Computed values

Formula; Symmetry; Case; Theory; Density of states within about 0.2 eV of the Fermi level [states/eV per atom]; Spin polarisation near the Fermi level [%]; Largest spin moment on one atom [μB]
tetragonal LaCoSb₂; P4/nmm, #129; (100) slab, 10.9 Å slab; HSE; 0.256; -10.01; 1.918